LDA predicts that Sr2ClF3 in Pn-3m has an electron effective mass of 0.49 m₀.